First-principles data

| compound | space group | system | theory | mean phonon thermal conductivity for 20 nm grains at 300 K from the Boltzmann transport equation with a machine-learned interatomic potential and a modified mass for one atomic species [W/(m K)] |
|---|---|---|---|---|
| yttrium oxytelluride (Y$_{2}$O$_{2}$Te) | I4/mmm | temperature: 300, grain: 20, mass of: O, mass: 32.0 | Boltzmann equation in PET-MAD, on a structure that the potential relaxed and DFT didn't, with O's mass set to 32 | 5.80 |